a-InGaZnO4 cooled at a rate of 3 × 10¹² K/s, In atom (bonded to 5 O at 1.98 to 2.32 Å), sample 3, generated by quenching, no defect introduced by HSE06 on r2SCAN geometries (remark: such values missed their lab check, which had only other elements; a learned potential made the glass) -> ¹¹⁵In quadrupole coupling C_Q (eQV_zz/h) -285 MHz
trifluoroacetylacetone (enol) adsorbed on Si0.5Ge0.5(100)-(2×1), with one H on each dimer atom, not dissociated, surface concentration 0.82E14 cm-2 by r2SCAN+rVV10 (remark: one random arrangement of the alloy; at best metastable, as a reacted form is lower in r2SCAN+rVV10) -> d_min(H_ads···Ge_surf), nonbonded 3.04 Å
V3CP (Cmcm), relaxed using the r2SCAN functional, a the shortest axis and b the longest by PBEsol + Boltzmann transport with a constant relaxation time (remark: the same calculation in r2SCAN missed its lab check on Hall coefficients for a constant mean free path; so anisotropic that a polycrystal's value can lie far from the mean) -> low-field Hall coefficient R0 for H ∥ a at T = 295 K -3.56 ×10⁻¹⁰ m³/C, ordinary low-field Hall coefficient RH for B ∥ b at 295 K (negative for electrons) -1.40 ×10⁻¹⁰ m³/C, low-field ordinary Hall coefficient RH at 295 K for B ∥ c -1.52 ×10⁻¹⁰ m³/C, direction-averaged initial slope dρ_H/dB of the ordinary Hall resistivity at 295 K (negative if electron-like) -2.16 ×10⁻¹⁰ m³/C
wurtzite GaN with Sc on 33.3% of the cation sites, with the dopants confined to every second basal plane, stress-free, Ga32Sc16N48 cell by DFT (LDA) (remark: the same calculation in r2SCAN+rVV10 missed its lab check) -> electronic dielectric constant in the basal plane 6.28, out-of-plane optical dielectric constant (parallel to c) 6.28
bare W(110) surface, reaction Hf(MeCp)2Me(OMe) → Hf(MeCp)2(OMe)* + Me* (Hf(MeCp)2Me(OMe) = methoxo(methyl)bis(methylcyclopentadienyl)hafnium) at a full inhibitor layer of 3-hexyne (bound by hexyne → C6H9* + ½ H2; 3.4 per nm²), 1.48 nm² surface unit cell by optB88-vdW//r2SCAN+rVV10 (remark: not checked against measurements) -> TS energy relative to separated reactants 2.13 eV, ETS − EIS, with the adsorbed state as initial state (IS) 3.05 eV, increase in TS energy caused by the inhibitor, relative to the uninhibited surface, each at its best site 4.54 eV
gas-phase dissociative ionization e⁻ + GaH(NMe3) → Ga(NMe3)⁺ + H + 2 e⁻ by PBE0-D3(BJ)//ωB97X-D3(BJ) (remark: not checked against measurements) -> thermodynamic energy threshold E_thr at 0 K 7.50 eV
lutetium ruthenium boride LuRu3B2 (P6/mmm) by DFT-r2SCAN (remark: not checked against measurements; the lattice has imaginary phonons at 295 K in one or more functionals) -> ballistic conductance per unit area across the (0001) plane 0.788 ×10¹⁵ S/m², ballistic conductance per unit area across the (10-10) plane 0.582 ×10¹⁵ S/m², ballistic conductance per unit area across the (11-20) plane 0.583 ×10¹⁵ S/m², ballistic conductance per unit area across the (10-11) plane 0.746 ×10¹⁵ S/m², direction-averaged specific Sharvin conductance 0.672 ×10¹⁵ S/m²
gas-phase ion-pair formation e⁻ + C6HF5 → C6HF4⁺ (SMILES Fc1[c]cc(F)c(F)c1F) + F⁻ + e⁻, parent molecule: pentafluorobenzene by B2GP-PLYP-D3(BJ)//ωB97X-D3(BJ) (remark: not checked against measurements) -> thermodynamic energy threshold E_thr at 0 K 11.45 eV
corundum (aluminum(III) oxide), chlorine in an interstitial position, under the most favourable growth conditions for the dopant, Δμ_Cl = -1.2 eV relative to the elemental phase by r2SCAN with HSE06 band edges (remark: a lower state may be missing; an unsure finite-size correction; not checked against measurements) -> formation energy at the VBM for charge state +3 3.27 eV
C interstitial at the asymmetric Σ33 (-2 -13 5)/(-3 -3 2) grain boundary in bcc Mo (misorientation angle 33.6°), site ranked 2 of 76 by stability with a machine-learned interatomic potential (1 = most stable), 0.72 solute atoms/nm² by DFT-PBEsol (remark: not checked against measurements) -> segregation energy vs. lowest-energy bulk site in Mo (E_seg < 0: bound) -2.10 eV
the reaction CNH2* → NH2* + C* on Si-terminated tetragonal MoSi2(112) by harmonic transition-state theory on optB88-vdW//rev-vdW-DF2 (remark: the same calculation in rev-vdW-DF2 missed its lab check on barriers) -> log10 of the forward rate constant in s⁻¹ at 200 °C 1.8, log10 of the forward rate constant in s⁻¹ at 300 °C 3.6, log10 of the forward rate constant in s⁻¹ at 400 °C 5.0
non-crystalline HfO2, one Kr atom by r2SCAN+rVV10 (remark: not checked against measurements; a learned potential made the glass) -> energy of solution at the energetically preferred site (w.r.t. the free gas, negative means bound, median of 5 model cells) 2.22 eV, incorporation energy with zero-point correction at the most stable site (from the free gas, negative if exothermic, median over 5 cells) 2.25 eV
H-terminated Si(110) (one H per top-layer Si atom), reaction Si-H* + SiH4 → Si-SiH3* + H2, 1.25 nm² surface unit cell by r2SCAN+rVV10 (remark: not checked against measurements) -> ΔE_rxn (separated reactants → adsorbed products) -0.11 eV, reaction energy including product desorption, relative to the separated reactants -0.07 eV, desorption energy E_des of the gas-phase product 0.04 eV
Ag on Hf's site in amorphous Hf41Si11N48, mean over sites by PBEsol on r2SCAN geometries (remark: not checked against measurements; a learned potential made the glass; some hops end in hardly any well; sites were chosen for an easy hop of the host's atom) -> jump barrier into an adjacent hafnium vacancy 0.30 eV
dihafnium silicide (I4/mcm), chlorine in an interstitial position by r2SCAN + defect scattering theory (remark: not checked against measurements) -> direction-averaged residual resistivity per atomic percent in the dilute limit 46.2 μΩ cm per at.%, a-axis residual resistivity per atomic percent in the dilute limit 59.5 μΩ cm per at.%, out-of-plane (c-axis) residual resistivity per at.%, dilute limit 19.5 μΩ cm per at.%
single Lu adatom on the Lu-terminated (100) surface of C15-Al2Lu, unreconstructed surface, lowest-energy termination by RPBE + transition-state theory with r2SCAN vibrations (remark: the same calculation in r2SCAN missed its lab check on pure metals' adatoms; its lowest form is Lu on Al's site plus Al adatom; this ideal face wouldn't be stable in equilibrium) -> log₁₀[D/(cm² s⁻¹)] of the defect itself at 300 °C in the faster of two perpendicular surface directions -10.1, stoichiometric-crystal log₁₀ of the surface mass-transport coefficient δD in cm³/s at 100 °C, along the easier of two perpendicular surface diffusion directions -27.8, stoichiometric-crystal log₁₀ of the surface mass-transport coefficient δD in cm³/s at 300 °C, along the easier of two perpendicular surface diffusion directions -21.5, stoichiometric-crystal log₁₀ of the surface mass-transport coefficient δD in cm³/s at 400 °C, along the easier of two perpendicular surface diffusion directions -19.8
isolated Co adatom on the bare TiC(100) surface by r2SCAN+rVV10 -> shortest distance to an C atom at the most stable adsorption site 1.98 Å, height above the topmost atom of the clean surface at the most stable adsorption site 1.52 Å, atoms-in-molecules (AIM) charge at the lowest-energy site 0.36 e, absolute value of the Hirshfeld-projected spin moment on the adatom, most stable site 1.79 Bohr magnetons
AlN(10-10) surface with one OH on every surface Al atom and one H on every surface N atom, etch step *Al + *OH + HCl(g) → *Al-Cl + H2O(g) (HCl turning OH into H2O), 0.93 nm² supercell by r2SCAN+rVV10 (remark: the surface is metastable, as it has a lower form) -> ZPE contribution to the overall reaction energy (reactants and products both separated) 0.05 eV
Hf(NH)(a) → Hf(a) + NH(a) on the (100) face of HfN exposing both Hf and N by harmonic transition-state theory on RPBE//rev-vdW-DF2 (remark: the program warned about an electronic state) -> log10 of the forward rate constant in s⁻¹ at 200 °C -12.3, log10 of the forward rate constant in s⁻¹ at 300 °C -8.0, log10 of the forward rate constant in s⁻¹ at 400 °C -5.0, log10(k_rev/s⁻¹) at 300 °C, per site at unit coverages 8.7
gas-phase oxidative addition Rh(C2H4)(acac) + SiH4 → RhH(C2H4)(SiH3)(acac), acac: acetylacetonate by PBE0-D3(BJ)//ωB97X-D3(BJ) (remark: the same calculation in ωB97M-V missed its lab check on transition metals' reaction enthalpies; the bond is only partly broken in the product) -> enthalpy change of the reaction at 298 K -157.9 kJ mol⁻¹
amorphous Si3N4 with 4.3 NH2 and 4.3 NH per 100 Å² of surface, reaction N-H* + Mo(NtBu)2(NMe2)2 → N-Mo(NtBu)2(NMe2)* + HNMe2 (Mo(NtBu)2(NMe2)2 = bis(tert-butylimido)bis(dimethylamido)molybdenum) at a full inhibitor layer of acetylacetone (enol) (bound by Hacac + NH2* → C5H7O2* + NH3; 3.4 per nm²), less one molecule per cell,, 1.16 nm² surface unit cell by HSE06-D3(BJ)//r2SCAN+rVV10 (remark: not checked against measurements; crowded by its periodic images; from a constrained structure, not a true saddle; its edge-sharing tetrahedra may be unusually reactive; one patch of a glass that a learned potential made; the slab has a lower form) -> ETS − EIS, with the adsorbed state as initial state (IS) 3.49 eV
Ru(0001), with a quarter layer of O in hcp hollows (2×2), N atom (in C4H12N2Si; bonded to 2 C and Si, and to Ru of the surface) of reacted SiH2(NMe2)2 (split into C4H12N2Si (on O and Ru) and 2 × H (on Ru)), coverage 0.99 per nm² by r2SCAN on r2SCAN+rVV10 geometries (remark: other products may be lower) -> ground-state partial charge on N from Bader analysis -1.41 e, Bader charge on N in the core-hole state, including the charge of the hole -1.29 e, adsorbate's uptake of Bader electrons in response to core ionisation (overstates the charge transfer) 0.59
one Rh atom on free-standing single-layer 1H-MoS2 with a lone substitutional Nb on one Mo position by rev-vdW-DF2 on r2SCAN+rVV10 geometries (remark: the same calculation in r2SCAN+rVV10 missed its lab check) -> adsorption energy at the most stable site, relative to the isolated atom (positive = bound) 3.99 eV, saddle-point energy for permeation relative to the free atom -0.22 eV, energy of the most strongly bound site measured from the adatom state on the pristine sheet -0.71 eV, ETS for penetration vs. adatom on the pristine sheet 3.07 eV
gas-phase dissociation CuCp(thf) → CuCp + THF, thf: tetrahydrofuran by PBE0-D3(BJ)//ωB97X-D3(BJ) (remark: not checked against measurements) -> bond dissociation energy at 0 K 1.08 eV